Simulation summary

According to B3PW91, BiInS2 (R3m) (remark: doubtful: the step to a band edge, which was taken from another method's bands, may not hold here) has a calculated minimum vertical band gap of 0.807 eV.
At the r2SCAN level, monoclinic GaAl2N2Sb (P21) shows a harmonic mean of the directional hole effective masses of 0.472 m₀, a Voigt–Reuss–Hill shear modulus of 68.10 GPa, a Young's modulus (Voigt–Reuss–Hill average) of 173.6 GPa, a polycrystalline Poisson's ratio ν (Hill average) of 0.275 and a longitudinal sound velocity vl (polycrystalline) of 6.578 km/s.
According to r2SCAN, orthorhombic ScRhCuAu (Pmmm) has an intrinsic resistivity at 300 K of 8 uOhm cm.
According to PET-OMAD-S (machine-learned potential), monoclinic TaAu5 (C2/m) (at 3 gigapascals) (remark: without LO-TO splitting) has a highest-frequency Γ mode without LO–TO splitting of 166 cm⁻¹.
At the HSE06+D3(BJ) level, monoclinic LaSc2F3At6 (Cm) shows a mean atomic volume of 27 Å3/atom.
According to PBEsol, hexagonal KScO2 (P63/mmc) (remark: without LO-TO splitting) has a highest-frequency Γ mode without LO–TO splitting of 594 cm⁻¹.
At the PBEsol level, triclinic ordered Mg0.5Hg0.5InF5 (P-1) (remark: without LO-TO splitting) shows a highest-frequency Γ mode without LO–TO splitting of 566 cm⁻¹.
At the PBEsol level, tetragonal TiNbO4 (I-4m2) (under uniaxial strain of +2% in the [001] direction, other dimensions fixed) shows a minimum optical phonon frequency ω_min at the Γ point (imaginary modes negative) of 114.0 cm⁻¹.
According to LDA, orthorhombic ordered Cs0.25Rb0.5K0.25I (Cmmm) has a harmonic mean of the directional hole effective masses of 0.848 m₀, a Voigt–Reuss–Hill shear modulus of 7.41 GPa, a Young's modulus (Voigt–Reuss–Hill average) of 19.57 GPa, a largest normal-mode wavenumber at the simulation cell's Brillouin-zone center of 130.3 cm⁻¹, a polycrystalline Poisson's ratio ν (Hill average) of 0.321 and a longitudinal sound velocity vl (polycrystalline) of 2.650 km/s.
According to PBEsol, tetragonal Rb2HgGeSe4 (I-42m) (remark: without LO-TO splitting) has a highest-frequency Γ mode without LO–TO splitting of 264 cm⁻¹.
According to PET-MAD-S 1.6 (machine-learned potential), orthorhombic B4AlSb3As2 (Imm2) (+1.5% [001] uniaxial strain) has a mean atomic volume of 18 Å3/atom.
At the optPBE-vdW level, osbornite (TiN) ((001) biaxial strain, ε∥ = +1.5%, ε⊥ = 0) shows a product of resistivity and electron mean free path in the ab plane of 6.318 10⁻¹⁶ Ω m², a (ρλ)_c of 6.122 10⁻¹⁶ Ω m², a strain-induced change in total energy of 8.810 meV atom⁻¹ and an average in-plane normal stress (+ tensile, − compressive) of 9.519 GPa.